Calculated properties

| formula | system | functional | remark | shift of the vacuum level by the adsorbate (relative to the adsorbate-free surface) [eV] |
|---|---|---|---|---|
| (101) surface of α-cristobalite SiO2 with a single-silanol density of 4.9 nm⁻² | reacted butanal (turned into C4H9O2 (with OH from the slab, on Si)), surface concentration Γ = 0.61 nm⁻² | r²SCAN on r²SCAN+rVV10 geometries | other products may be lower | -0.14 |
| hydroxylated monoclinic HfO2(-111), with 2.3 terminal OH and 2.3 bridging OH per nm² | adsorbed product of the step O-H* + Hf(NEtMe)4 → O-Hf(NEtMe)3* + HNEtMe, coverage 0.76 per nm² | r²SCAN on r²SCAN+rVV10 geometries | the product may have lower forms | -0.63 |
| a-Al2O3 with OH coverage of 7.2 nm⁻² | intact adsorbed SiHCl3, surface concentration Γ = 0.90 nm⁻² | r²SCAN on r²SCAN+rVV10 geometries | one small patch, and a learned potential made the glass; the surface is metastable, as it has a lower form; at best metastable, as a reacted form is lower; a bond of the surface opens | 0.62 |